Calculations on Ti2NbRu6Al3(10-10) (P-3m1) (3.7 Å thick layer) with r2SCAN yield a surface energy γ of 2.86 J/m2.
Calculations on the (110) surface of ErCu2In (Fm-3m) (6.9 Å film) with MACE-MPA-0 (machine-learned potential) yield a surface energy γ of 1.09 J/m2.
Calculations on MnCoPt2Ni2(001) (P2/m) (6.3 Å thick layer) with HSE06 (remark: doubtful: it includes the strain energy of another functional's geometry) yield a surface energy γ of 1.25 J/m2.
Calculations on the (11-20) surface of PdGaO2 (R-3m) (8.8 Å film) with SevenNet-0 (machine-learned potential) yield a surface energy γ of 0.80 J/m2.
Calculations on CuAl4(0001) (R-3m) (11.1 Å thick layer) with EAM (force field) yield a surface energy γ of 0.90 J/m2.
With r2SCAN, we obtain for TiW3(010) (Immm) (6.6 Å thick layer) a surface energy γ of 3.22 J/m2.
With HSE06, we obtain for the (010) surface of Pb2SeTe (C2/m) (4.4 Å film) a surface energy γ of 0.17 J/m2.
Calculations on YSc2S3(10-10) (P-3m1) (6.4 Å thick layer) with r2SCAN yield a surface energy γ of 1.25 J/m2.